Simulation summary

Q: What does ωB97M-V//ωB97X-D3(BJ) give for gaseous Al(OAc)2⁻ (rearranged, anion of: bis(acetato)aluminium)?
A: The ground-state 2S + 1 value is 1.

Q: What does r2SCAN+rVV10//rev-vdW-DF2 give for the reaction SiI2N(CH3)2* → N(CH3)2* + SiI2* on Si-terminated C49-TiSi2(021) (axes a < c < b) (remark: the same calculation in rev-vdW-DF2 missed its lab check; the saddle has no imaginary mode on a rigid slab; further bonds break past the saddle)?
A: The forward activation barrier from the adsorbed reactant is 0.41 eV.

Task: estimate the B2GP-PLYP-D3(BJ)//ωB97X-D3(BJ) result for the gas-phase EI fragmentation pathway SiHCl + e⁻ → SiCl + H⁺ + 2e⁻ (remark: not checked against measurements).
Answer: thermochemical threshold E_th(0 K) 16.58 eV

Task: estimate the r2SCAN meta-GGA result for an O atom (bonded to 4 In; 3.29 Å from the defect) at an O vacancy holding two H (charge 0; as two H on metals; the missing O was bonded to 4 In; nearest metals In at 2.0 Å, In at 2.1 Å, In at 2.9 Å, In at 3.2 Å and In at 3.6 Å) in amorphous In2O3 (remark: not checked against measurements; a learned potential made the glass; the structure isn't a minimum in HSE06; with the core hole its sign may differ).
Answer: initial-state ΔBE(O 1s) vs. the O mean in the defect-free film 0.20 eV and O 1s binding energy shift in the initial-state approximation, relative to the same atom without the defect 0.01 eV

Q: What does PBEsol on r2SCAN+rVV10 geometries give for hydrogen substituted on the oxygen site at the 180° domain wall on (010) in ferroelectric Pca2_1 Hf0.5Zr0.5O2 (unchanged tetragonal pattern, no offset of the polar layers, alternating (001) cation layers, defect of charge +1 at (0.25, 0.75, 0.25) in the nonpolar parent's unit cell, 3-coordinated O site, one defect per 53 Å² of domain wall) (remark: not checked against measurements; uncorrected for its images' field, which can attract the wall)?
A: The E_bind (defect–wall, positive when attractive) is 0.051 eV and the absolute energy difference between the two domains is 0.012 eV.

Task: estimate the DD-r2SCAN result for bismuth on a lattice site complexed with a single vacancy in elemental silicon-I (total magnetic moment 1 μB for q = 0 and 2 μB for q = -1) (remark: the spin is unsure; may be a broken-symmetry spin state).
Answer: mass-weighted displacement ΔQ between charge states 0 and -1 2.01 amu^½ Å and maximum ionic displacement between the 0 and -1 charge states 0.16 angstrom

Q: What does r2SCAN+rVV10 give for the reaction La-O + HF → La-F + H-O of one molecule with one La-O bond in amorphous La2Si2O7 (at one 2.51 Å bond picked as typical, with the attacked La bonded to 7 O, and the leaving O to 1 Si and 2 La at angles of 97° and 136° to the bond) (remark: this method missed its lab check on reaction energies; a learned potential made the glass; other bonds change too; the search is unsure in glasses with a metal; the molecule falls apart with no barrier)?
A: The Δ_rE relative to the infinitely separated molecule and glass, negative if exoergic is -0.87 eV.

Q: What does r2SCAN+rVV10 give for charge-compensated Y/Ti co-doped polar orthorhombic Hf0.5Zr0.5O2 (Pca2_1) with Y on 6.25% and Ti on 3.12% of cation sites and vacancies on 1.56% of O sites (stress-free, single Zr15Hf14Y2TiO63 special quasirandom structure, collective polarization reversal through the nonpolar tetragonal intermediate)?
A: The volume per cation site (TS) is 33.67 Å^3 and the theoretical E_g (at the transition state) is 3.25 eV.

Task: estimate the detailed balance with unit sticking on optB88-vdW//rev-vdW-DF2 result for Al(N(CH3)2)Cl2/NiAl(110) (Al/Ni-terminated) (remark: the same calculation in rev-vdW-DF2 missed its lab check on binding energies).
Answer: log₁₀ of the desorption rate coefficient in s⁻¹ at 200 °C -5.1, log₁₀ of the desorption rate coefficient in s⁻¹ at 300 °C -1.1 and log₁₀ of the desorption rate coefficient in s⁻¹ at 400 °C 1.7

Task: estimate the scalar-relativistic MP2 result for an isolated pair of neutral V and Te atoms (lowest electronic state found, relative to the separate atoms) (remark: not checked against measurements).
Answer: V(r = 1.5 Å) 19.90 eV, V(r = 1.6 Å) 12.02 eV, V(r = 1.8 Å) 2.956 eV, V(r = 2 Å) -0.997 eV and V(r = 2.2 Å) -2.397 eV

Q: What does r2SCAN meta-GGA give for an In atom (bonded to 6 O; 3.96 Å from the defect) at interstitial H (charge -1; as H on metal; nearest metals Ga at 1.6 Å, Zn at 1.8 Å, Zn at 2.5 Å, Ga at 2.6 Å and Zn at 2.7 Å) in amorphous InGaZnO4 quenched at 3 K/ps (remark: such values missed their lab check, which had only other elements; a learned potential made the glass; usually not the lowest form at this charge)?
A: The indium-115 quadrupolar coupling C_Q is -442 MHz and the η_Q is 0.31.

Q: What does HSE06 on r2SCAN geometries give for a Zn atom (bonded to 4 O at 1.89 to 2.00 Å) in In-Ga-Zn oxide (amorphous, 5:1:3 metal atomic ratio) (non-defective cell, melt-quench realization 2) (remark: such values missed their lab check; a learned potential made the glass)?
A: The ⁶⁷Zn quadrupolar coupling constant C_Q is 21.4 MHz.